Computed values

Calculations on the Zr-Ba pair (Zr$_{Hf}$–Ba$_{Hf}$) in monoclinic HfO$_2$ in #14 (-1 charge state, S = 1/2, symmetry close to C1) with hybrid DFT (HSE06) (remark: this charge is never the stable one) yield a N↑ − N↓ summed over all Ba atoms of 0.02 electrons, a N↑ − N↓ summed over all Hf atoms of -0.03 electrons, a N↑ − N↓ summed over all O atoms of 1.01 electrons and a N↑ − N↓ summed over all Zr atoms of 0.00 electrons.